Calculated properties

At the DFT-PBEsol level, a (100) surface slab of LaFeSi (thickness t ≈ 8 Å (ordered-cell indices), Li substitution at the outermost La sites) shows a mean distance to the nearest neighbour of 2.358 Å, a height between the outermost atoms of 5.830 Å and a distance from a replaced site to the nearest atom of the rest of the film of 2.540 Å.
According to DFT-PBEsol, the HfTaO4(101) surface (space group P4/mmm, No. 123) (thickness t = 5.8 Å) has a mean distance to the nearest neighbour of 2.105 Å, a distance between the film's outermost nuclei of 4.401 Å and a shortest distance between two atoms of 2.044 Å.
According to DFT (LDA), the (11-20) surface of InGaTe2 (space group R-3m) (6.3 Å film) has a mean distance to the nearest neighbour of 2.781 Å, a distance between the film's outermost nuclei of 5.266 Å and a shortest distance between two atoms of 2.528 Å.
At the DFT-PBE level, the (11-20) surface of ZnSiSb2 (space group R3m) (4.3 Å film) shows a mean distance to the nearest neighbour of 2.543 Å, a distance between the film's outermost nuclei of 3.181 Å and a shortest distance between two atoms of 2.510 Å.